Calculated properties

1. bare Cu(111), reaction Si(nPr)Cl3 → SiC3H7Cl2* + Cl* (Si(nPr)Cl3 = trichloro(propyl)silane), 0.88 nm² cell: r²SCAN+rVV10 (remark: this method missed its lab check on barriers) activation energy E_a referenced to the adsorbed state 1.01 eV, ΔE‡ relative to the separated reactants 0.26 eV
2. H at an interstitial site in a-In2O3, +1 charge state, OH with O bonded to In×3 (2.16/2.33/2.34 Å), d(H···O) = 2.33 Å to the next O: DFT (r2SCAN) (remark: a learned potential made the glass; this method's wavenumbers just missed their lab check) harmonic wavenumber of the O–H stretching mode 3717 1/cm, r(O–H) 0.967 angstrom, QTAIM charge of H 0.58 e
3. clean W(110) surface, reaction Mo(CO)6 → Mo(CO)5* + CO* at a full inhibitor layer of octylphosphonic acid (bound by OctPO3H2 → PC8H18O3* + ½ H2; 5.4 per nm²), 1.48 nm² surface unit cell: optB88-vdW//r²SCAN+rVV10 (remark: not checked against measurements; from a constrained structure, not a true saddle; the inhibitors move aside, over an unknown barrier) ΔE‡ relative to the separated reactants 8.90 eV, activation energy E_a referenced to the adsorbed state 9.61 eV, change in transition-state energy on inhibition, inhibited minus uninhibited, most favourable site on each surface 13.40 eV
4. Si(001)-2x1 with a chemisorbed H layer, band of the rock of SiH2 bonded to two Si (the higher in wavenumber of 2 such; one mode per cell) at the reacting site before the step H* + H* → H2(g) (with one atom from each of two neighbouring top atoms that aren't dimerised (SiH-H and SiH-H); each site atom also has an outer H), 2.4 nm² supercell: DFT-PBEsol (remark: less sure, as it couples to atoms that were held) harmonic frequency 391 1/cm
5. Ti (P6_3/mmc), Zn substituting for Ti at an ⟨a⟩-type edge dislocation on the prismatic plane, dislocation with 1/3⟨11-20⟩ Burgers vector on the (1-100) slip plane, line sense along [0001], supercell length 9.2 Å per defect along the line: DFT-PBEsol d_NN(Zn) in the bulk 2.81 angstrom, Löwdin charge of Zn in the bulk 0.96 e
6. Ge, native germanium interstitial, spin state with total moment 0 μB for defect charge +2 and 1 μB for defect charge +1: HISS (remark: one charge is never the lowest (negative U); from an extrapolated curve; such values missed their lab check) structural relaxation energy of the q = +1 state from the atomic positions of the q = +2 state 0.62 eV
7. amorphous mixed oxide of indium, gallium and zinc in the atomic proportions 4:2:3, O atom (bonded to 2 In and 1 Ga; 2.91 Å from the defect) at an O vacancy holding one H (charge -1; as H on metal; the missing O was bonded to 2 In and 2 Ga; nearest metals In at 1.5 Å, Zn at 1.7 Å, In at 2.3 Å, Ga at 2.8 Å and Ga at 3.7 Å): DFT (r2SCAN) (remark: such values missed their lab check; a learned potential made the glass; metals trap two of the electrons, and in HSE06 such forms are almost never as stable as charge +1) ¹⁷O quadrupole coupling constant (C_Q) 4.76 MHz, η (EFG) 0.32
8. 0.25 ML O(fcc)/Ir(111)-(2×2), O atom (bonded to C, and to Ir of the surface) of intact adsorbed CF3COOH, θ = 0.98 nm⁻²: r²SCAN ΔSCF on r²SCAN+rVV10 geometries (remark: not checked against measurements; at best metastable, as a reacted form is lower; a bond of the surface opens) chemical shift of the oxygen 1s binding energy relative to oxygen bonded to carbon in CF3COOH vapour, corrected by adding the work function of the adsorbate-free surface -3.43 eV, initial-state contribution to the oxygen 1s chemical shift from oxygen bonded to carbon in CF3COOH vapour, corrected by adding the adsorbate-free substrate's work function 0.26 eV, final-state contribution to the O 1s core-level shift relative to O bonded to C in gas-phase CF3COOH, with the work function of the adsorbate-free surface added -3.69 eV
9. low-density a-InGaZnO4 model with ρ = 5.24 g·cm⁻³, O atom (of a hydroxyl; neighbours In at 2.13 Å (which has 5 O), In at 2.19 Å (6 O); H at 0.987 Å; 0.99 Å from the defect) at interstitial H (charge +1; as a hydroxyl; nearest metals In at 2.6 Å, In at 2.6 Å, In at 2.9 Å, Ga at 3.1 Å and In at 3.1 Å): DFT (r2SCAN) (remark: not checked against measurements; a learned potential made the glass; without the cell's charged background, about 0.2 eV higher per unit of positive charge; with the core hole its sign may differ) initial-state O 1s core-level shift (CLS) from the mean O binding energy in the defect-free film 0.38 eV, initial-state contribution to the O 1s binding energy shift, referenced to the same atom with no defect present 0.87 eV
10. Si(NMe2)4 adsorbed on hydroxylated α-Al2O3(0001), with 15.3 bridging OH per nm², coverage 0.73 per nm², intact: rev-vdW-DF2//r²SCAN+rVV10 (remark: not checked against measurements) adsorption energy (negative if bound) -0.79 eV
11. bare NiSi (010) substrate (Pnma axes, b < a, c), W atom (in Cl4W; bonded to 4 Cl, and to Si and 2 Ni of the surface) of reacted WCl6 (split into Cl4W (on Ni and Si) and 2 × Cl (on Si)), θ = 0.89 nm⁻²: r²SCAN ΔSCF on r²SCAN+rVV10 geometries (remark: not checked against measurements; the thin slab distorts; the surface is metastable, as it has a lower form; other products may be lower; less sure for a transition metal in a compound) W 4f7/2 BE shift from W with 6 bonded Cl neighbors in WCl6 vapor (WF of the adsorbate-free surface added) -6.17 eV, initial-state (IS) shift of the W 4f7/2 core-electron binding energy from that of W attached to 6 Cl in gaseous WCl6, corrected by adding the adsorbate-free surface's work function -2.96 eV, screening contribution ΔE_scr to the W 4f7/2 XPS shift from W with 6 Cl nearest neighbours in WCl6 vapour, after adding the surface's pre-adsorption work function -3.21 eV
12. polar orthorhombic (Pca21) HfO2 with Si on 6.25% of the cation sites, no applied stress, random alloy modelled by one Hf30Si2O64 SQS, single-domain, axis convention: 1 the longest axis, 3 parallel to P on the fluorite-referenced branch: r²SCAN+rVV10 e33 (clamped-ion) 0.52 C m⁻², internal-strain part of the piezoelectric stress constant e33 -2.45 C m⁻², clamped-ion elastic stiffness C33 467 GPa
13. individual Au atom on an uncovered GaN(10-10) substrate, no reaction with the surface: rev-vdW-DF2 (remark: the same calculation in r2SCAN+rVV10 missed its lab check) adsorption energy relative to the isolated gas-phase atom (positive = exothermic) 2.00 eV
14. CoSi2 (Fm-3m), Pt on Co's site: PBEsol + defect scattering theory (remark: not checked against measurements) specific residual resistivity (dilute limit) 2.26 μΩ cm per at.%
15. splitting of adsorbed H2 into 2 adsorbed hydrogen atoms on the molybdenum (110) surface carrying 7.1 CO species per square nanometer, 1.12 nm² surface supercell: r²SCAN+rVV10//rev-vdW-DF2 (remark: the same calculation in rev-vdW-DF2 missed its lab check on clean surfaces' barriers) forward barrier E_a,fwd, referenced to the adsorbed reactant 0.15 eV, reverse E_a relative to isolated adsorbed products 1.12 eV, E_TS relative to the gas-phase reactant -0.18 eV, transition-state energy relative to that on the clean surface, both referenced to the gas phase 0.27 eV
16. monoclinic ZrO2(-111), hydroxylated (4.5 bridging OH per nm²), reaction O-H* + Ru(EtCp)2 → O-Ru(EtCp)* + EtCpH (Ru(EtCp)2 = bis(ethylcyclopentadienyl)ruthenium) at a full inhibitor layer of (dimethylamino)trimethylsilane (bound by SiMe3(NMe2) + H* → SiC3H9* + C2H7N; 3.0 per nm²), less one molecule per cell,, 1.33 nm² supercell, gas pressure 10 Pa: transition-state theory on optB88-vdW//r²SCAN+rVV10 (remark: not checked against measurements; with estimated vibrations) log10(net TOF / s⁻¹) at 150 °C, without competing reactions -23.5, log10(net TOF / s⁻¹) at 250 °C, without competing reactions -19.3, log10(net TOF / s⁻¹) at 350 °C, without competing reactions -16.5
17. the reaction NH3* + Br* → NH2* + HBr* on N/Ti-terminated TiN(100): RPBE//rev-vdW-DF2 (remark: freeing the products takes more than this barrier; a lower minimum lies just before the saddle; no saddle was found on the path; a reactant or product has no intact minimum) E_a along the proposed path (from separately adsorbed reactants) 1.96 eV
18. hydroxylated monoclinic HfO2(-111), with 2.3 terminal OH and 2.3 bridging OH per nm², after replacing 4.6 OH per nm² by Br, reaction OH(surface) + 1/2 Br2(g) → Br(surface) + 1/2 O2(g) + 1/2 H2(g), 1.31 nm² cell: RPBE//r²SCAN+rVV10 (remark: not checked against measurements) mean ΔE_rxn from zero up to this coverage 1.76 eV
19. aqueous species In(C3H7NO2)(OH)(H2O)4²⁺, octahedral, singlet, ligand bound by 1 carboxyl O, protonated at amine N; ligand, in any protonation state: β-alaninate: ωB97M-V/SMD//B3LYP-D4 with no outer waters highest occupied orbital eigenvalue ε_H -10.616 eV, energy of the lowest unoccupied molecular orbital (which may be diffuse) 0.047 eV, solvation energy from a continuum solvent model -888.3 kJ mol⁻¹, dipole moment about the center of mass 12.13 D
20. amorphous SiO2 with 4.1 OH/nm², reaction O-[C3H9Si]* + Mo(NMe2)4 → O-Mo(NMe2)3* + [C3H9Si]NMe2 (Mo(NMe2)4 = tetrakis(dimethylamido)molybdenum) at a full inhibitor layer of (dimethylamino)trimethylsilane (bound by SiMe3(NMe2) + H* → SiC3H9* + C2H7N; 2.8 per nm²), less one molecule per cell,, 1.45 nm² supercell, gas pressure 10 Pa: transition-state theory on rev-vdW-DF2//r²SCAN+rVV10 (remark: not checked against measurements; from a constrained structure, not a true saddle; one patch of a glass that a learned potential made; the slab has a lower form; with estimated vibrations) log10 k_fwd (k_fwd in s⁻¹, adsorbed reactant) at 250 °C -14.0
21. VO3 (C2/m): RPBE//rev-vdW-DF2 (remark: has imaginary modes; open d shells are described poorly without a U; only collinear orders in a small cell were searched) total magnetic moment per formula unit 0.50 Bohr magnetons, largest site-resolved magnetic moment 0.97 Bohr magnetons
22. amorphous mixed oxide of indium, gallium and zinc in the atomic proportions 4:1:1, In atom (bonded to 5 O and 1 H; to 6 O without the defect; 2.32 Å from the defect) at an O vacancy holding one H (charge +1; as H on metal; the missing O was bonded to 2 In and 2 Ga; nearest metals Ga at 1.8 Å, Ga at 2.0 Å, In at 2.3 Å, In at 2.4 Å and Ga at 3.4 Å): DFT (r2SCAN) (remark: such values missed their lab check, which had only other elements; a learned potential made the glass) ¹¹⁵In nuclear quadrupole coupling constant (C_Q) 128 MHz, η (EFG) 0.37
23. bare anatase TiO2(101), C atom (bonded to H and 2 O) of intact adsorbed HCOOH, coverage 0.86 per nm²: r²SCAN ΔSCF on r²SCAN+rVV10 geometries (remark: not checked against measurements) initial-state part of the C 1s shift (relative to C bonded to H and 2 O in gaseous HCOOH) 1.17 eV
24. isolated neutral C–Ba atom pair, lowest state found, head-on (180° c.m. scattering), c.m. energies: scalar-relativistic MP2 (remark: not checked against measurements) minimum internuclear distance at a collision energy of 1000 eV 0.4404 angstrom, minimum internuclear distance at a collision energy of 3000 eV 0.2795 angstrom